Computed values

r2SCAN ΔSCF predicts that the F_{N}–Sc_{Ga} complex in wurtzite gallium nitride (charge 0, atom: Sc with 3 N at 2.04 to 2.09 Å and 1 F at 2.05 Å, part of the defect) (remark: such values missed their lab check, which had only other elements) has a Sc 2p binding energy minus that of scandium substituting for gallium in charge state 0 of 0.12 eV, an initial-state contribution to the Sc 2p core-level shift relative to substitutional Sc on the Ga site in charge state 0 of 0.55 eV and a final-state relaxation contribution to the Sc 2p BE shift (reference: Sc on the Ga sublattice at charge 0) of -0.43 eV.